According to PBEsol on HSE06 geometries, a Ti dopant on a Hf site complexed with a Lu dopant on a Hf site in baddeleyite-type HfO<sub>2</sub> (charge 0, spin 1/2, about C1 symmetry, nucleus: O with 3 Hf at 2.04 to 2.15 Å, 2.74 Å from the atom with the most spin) has a ¹⁷O Fermi contact term of -5.00 MHz, a ¹⁷O dipolar hyperfine coupling T (A∥ = a<sub>iso</sub> + 2T) of -9.36 MHz, a quadrupolar coupling constant χ of oxygen-17 of 0.91 MHz and a ∫(ρ↑ − ρ↓) dV over the atom's Voronoi cell of 0.059 electrons. At the PBEsol on HSE06 geometries level, S on O's site next to a vacancy of Zn in wurtzite ZnO (P63mc) (charge -1, spin 1/2, about Cs symmetry, nucleus: O with 4 Zn at 1.96 to 1.99 Å, 3.59 Å from the atom with the most spin, mean of 2 alike) (remark: this charge is never the stable one) shows a ¹⁷O Fermi contact term of -2.56 MHz, a ¹⁷O dipolar hyperfine coupling T (A∥ = a<sub>iso</sub> + 2T) of -4.25 MHz, a quadrupolar coupling constant χ of oxygen-17 of -0.46 MHz and a ∫(ρ↑ − ρ↓) dV over the atom's Voronoi cell of 0.026 electrons. According to HSE06, an Os dopant on an Al site in α-Al<sub>2</sub>O<sub>3</sub> (charge -2, spin 1/2, about C1 symmetry, nucleus: O with 4 Al at 1.79 to 2.08 Å, 4.34 Å from the atom with the most spin) (remark: this charge is never the stable one) has a ¹⁷O Fermi contact term of -7.51 MHz, a ¹⁷O dipolar hyperfine coupling T (A∥ = a<sub>iso</sub> + 2T) of -0.51 MHz, a quadrupolar coupling constant χ of oxygen-17 of -2.28 MHz, an EFG asymmetry parameter η of 0.86, a ∫(ρ↑ − ρ↓) dV over the atom's Voronoi cell of 0.004 electrons and a site-projected net spin of s character (PAW sphere) of 0.001 electrons. According to DD-PBE0 on HSE06 geometries, a Ge dopant on an Y site complexed with a F dopant on an O site in cubic Y<sub>2</sub>O<sub>3</sub> (Ia-3, no. 206) (charge -1, spin 1/2, on the Y site with 6 O at a mean 2.28 Å, about C1 symmetry, nucleus: O with 3 Y at 2.13 to 2.22 Å, 3.39 Å from the atom with the most spin) has a ¹⁷O Fermi contact term of -10.9 MHz, a ¹⁷O dipolar hyperfine coupling T (A∥ = a<sub>iso</sub> + 2T) of -1.86 MHz, a quadrupolar coupling constant χ of oxygen-17 of 1.27 MHz and a ∫(ρ↑ − ρ↓) dV over the atom's Voronoi cell of 0.024 electrons. At the PBEsol on HSE06 geometries level, a Ta dopant on a Zr site complexed with a Cl dopant on an O site in monoclinic ZrO<sub>2</sub> (charge +1, spin 1/2, on the O site with 3 Zr at a mean 2.09 Å, about C1 symmetry, nucleus: O with 1 Ta at 2.09 Å and 3 Zr at 2.17 to 2.26 Å, 2.09 Å from the atom with the most spin) shows a ¹⁷O Fermi contact term of -0.45 MHz, a ¹⁷O dipolar hyperfine coupling T (A∥ = a<sub>iso</sub> + 2T) of -3.30 MHz, a quadrupolar coupling constant χ of oxygen-17 of 1.14 MHz and a ∫(ρ↑ − ρ↓) dV over the atom's Voronoi cell of 0.031 electrons. According to r2SCAN on HSE06 geometries, a Zn dopant on a Ga site complexed with a Mg dopant on a Ga site in monoclinic Ga<sub>2</sub>O<sub>3</sub> (charge -1, spin 1/2, on the Ga site with 4 O at a mean 1.84 Å and the Ga site with 6 O at a mean 2.00 Å, about C1 symmetry, nucleus: O with 1 Ga at 1.88 Å, 1 Zn at 1.99 Å and 1 Mg at 2.07 Å, with the most spin) (remark: in a test radical the isotropic part was over 25% off the all-electron value) has a ¹⁷O Fermi contact term of -95.9 MHz and a ¹⁷O dipolar hyperfine coupling T (A∥ = a<sub>iso</sub> + 2T) of -108 MHz. At the r2SCAN on HSE06 geometries level, a Sc dopant on a Mg site complexed with a F dopant on an O site in periclase (MgO) (charge +1, spin 1/2, about C2v symmetry, nucleus: O with 5 Mg at 2.04 to 2.12 Å and 1 Sc at 2.16 Å, 2.16 Å from the atom with the most spin) (remark: in a test radical the isotropic part was over 25% off the all-electron value) shows a ¹⁷O Fermi contact term of -3.31 MHz and a ¹⁷O dipolar hyperfine coupling T (A∥ = a<sub>iso</sub> + 2T) of -4.45 MHz. At the PBEsol on HSE06 geometries level, N on O's site next to Sr on Hf's site in HfZrO4 (Pc) (polar orthorhombic phase, Hf and Zr in alternate (001) planes, charge 0, spin 1/2, on the O site with 2 Hf and 1 Zr at a mean 2.11 Å, about C1 symmetry, nucleus: O with 2 Hf at 1.99 to 2.18 Å and 1 Zr at 2.12 Å, 2.72 Å from the atom with the most spin) shows a ¹⁷O Fermi contact term of -5.74 MHz, a ¹⁷O dipolar hyperfine coupling T (A∥ = a<sub>iso</sub> + 2T) of -3.95 MHz, a quadrupolar coupling constant χ of oxygen-17 of 0.84 MHz and a ∫(ρ↑ − ρ↓) dV over the atom's Voronoi cell of 0.024 electrons. According to r2SCAN on HSE06 geometries, a S dopant on an O site complexed with a C dopant on a Si site in alpha-quartz SiO<sub>2</sub> (P3<sub>2</sub>21, no. 154) (charge -1, spin 1/2, about C1 symmetry, nucleus: O with 1 C at 1.36 Å and 1 Si at 1.63 Å, 1.36 Å from the atom with the most spin) (remark: a lower, rearranged state exists; in a test radical the isotropic part was over 25% off the all-electron value) has a ¹⁷O Fermi contact term of -18.7 MHz and a ¹⁷O dipolar hyperfine coupling T (A∥ = a<sub>iso</sub> + 2T) of -17.7 MHz. According to HSE06, a Co dopant on a Si site in sinoite (Si<sub>2</sub>N<sub>2</sub>O) (charge +1, spin 3, about C1 symmetry, nucleus: O with 1 Si at 1.63 Å and 1 Co at 1.74 Å, 1.74 Å from the atom with the most spin) has a ¹⁷O Fermi contact term of -15.8 MHz, a ¹⁷O dipolar hyperfine coupling T (A∥ = a<sub>iso</sub> + 2T) of -3.86 MHz, a quadrupolar coupling constant χ of oxygen-17 of 2.63 MHz, an EFG asymmetry parameter η of 0.61, a ∫(ρ↑ − ρ↓) dV over the atom's Voronoi cell of 0.373 electrons and a site-projected net spin of s character (PAW sphere) of 0.013 electrons. At the DD-PBE0 on HSE06 geometries level, Pd on Ti's site in tetragonal SrTiO3 (I4/mcm) (charge -1, spin 1/2, about C1 symmetry, nucleus: O with 1 Ti at 1.89 Å, 1 Pd at 2.00 Å and 4 Sr at 2.63 to 2.89 Å, 2.0 Å from the atom with the most spin) (remark: some of the distortion may be the host's own) shows a ¹⁷O Fermi contact term of -16.4 MHz, a ¹⁷O dipolar hyperfine coupling T (A∥ = a<sub>iso</sub> + 2T) of -2.84 MHz, a quadrupolar coupling constant χ of oxygen-17 of -5.27 MHz and a ∫(ρ↑ − ρ↓) dV over the atom's Voronoi cell of 0.013 electrons. According to DD-PBE0 on HSE06 geometries, a Hf dopant on a Ge site in α-quartz GeO<sub>2</sub> (charge +1, spin 1/2, about C1 symmetry, nucleus: O with 2 Ge at 1.71 to 1.75 Å, 2.83 Å from the atom with the most spin) has a ¹⁷O Fermi contact term of 1.29 MHz, a ¹⁷O dipolar hyperfine coupling T (A∥ = a<sub>iso</sub> + 2T) of -5.04 MHz, a quadrupolar coupling constant χ of oxygen-17 of -8.07 MHz and a ∫(ρ↑ − ρ↓) dV over the atom's Voronoi cell of 0.025 electrons. According to HSE06, a Cr dopant on a Sn site in rutile SnO<sub>2</sub> (charge 0, spin 1, about D2h symmetry, nucleus: O with 1 Cr at 1.93 Å and 2 Sn at 2.11 Å, 1.93 Å from the atom with the most spin, mean of 2 alike) has a ¹⁷O Fermi contact term of 5.27 MHz, a ¹⁷O dipolar hyperfine coupling T (A∥ = a<sub>iso</sub> + 2T) of 3.05 MHz, a quadrupolar coupling constant χ of oxygen-17 of 4.82 MHz, an EFG asymmetry parameter η of 0.34, a ∫(ρ↑ − ρ↓) dV over the atom's Voronoi cell of -0.045 electrons and a site-projected net spin of s character (PAW sphere) of -0.002 electrons.